Calculated properties

## 4H-SiC [P63mc], B on Si's site next to Ga on Si's site, 4H polytype, charge -1, spin 1/2, on the hexagonal site of Si and the hexagonal site of Si, about C1 symmetry, nucleus: C with 1 B at 1.67 Å, 2 Si at 1.89 Å and 1 Ga at 2.15 Å, with the most spin
DD-PBE0 on HSE06 geometries results
isotropic HFCC for ¹³C: 31.0 MHz
¹³C anisotropic hyperfine parameter b (A∥ = a + 2b): 33.7 MHz
spin density integrated over the atom's Voronoi cell: 0.350 electrons

## diamond (C), O–O complex (O_C–O_C), charge +1, spin 1/2, about Cs symmetry, nucleus: C with 4 C at 1.49 to 1.55 Å, 1.49 Å from the atom with the most spin
DD-PBE0 on HSE06 geometries results
isotropic HFCC for ¹³C: -22.2 MHz
¹³C anisotropic hyperfine parameter b (A∥ = a + 2b): 0.94 MHz
spin density integrated over the atom's Voronoi cell: -0.005 electrons